Computed values

According to a mean-field microkinetic model on RPBE//rev-vdW-DF2 (worse than guessing on published processes), ABC-type thermal ALD of Mo on Mo(110) (A = Mo(CH2CHCH2)Cp(CO)2, B = HI, C = H2) (doses: 10 Pa for 2 s then 100 Pa for 10 s then 100 Pa for 10 s, with 5 s purges) (remark: this model missed its lab check; the precursor already loosens a ligand as it lands; the model has no sink for the precursor's carbon, so any that stays limits growth; no growth of Mo, with solid C favoured; that may be false, as this functional puts deposition too far uphill; not yet steady) has a net Mo deposition per ALD cycle at 300 °C of 0.00 atoms/nm².